DFT results

rhombohedral MgSeTeZn (No. 160) was studied in PBEsol, where its cell parameter a equals 4.233 Å, its lattice parameter c equals 21.14 Å, its density equals 4.497 g/cm³, its average distance from each atom to its closest neighbor equals 2.567 Å, its mean interatomic distance between selenium and its 4 nearest neighbouring atoms equals 2.550 Å and its mean interatomic distance between tellurium and its 4 nearest neighbouring atoms equals 2.683 Å.
rhombohedral BGaSb₂ (No. 160) was studied in PBEsol, where its cell parameter a equals 3.994 Å, its lattice parameter c equals 19.98 Å, its density equals 5.850 g/cm³, its average distance from each atom to its closest neighbor equals 2.376 Å and its minimum nearest-neighbour distance equals 2.279 Å.
Substitutional As on the Ge site in monoclinic GeSi₇Ta₂W₂ (No. 8) (site fraction 1/4) was studied in r2SCAN, where its cell parameter a equals 7.986 Å, its lattice parameter b equals 4.616 Å, its lattice parameter c equals 9.204 Å, its mean distance between the dopant and its 10 nearest neighbours equals 2.683 Å and its per-atom volume change ΔV/V0 equals 0.020 %.
HfZrN2 (P4/mmm) was studied in PBE, where its cell parameter a equals 3.226 Å and its lattice parameter c equals 4.571 Å.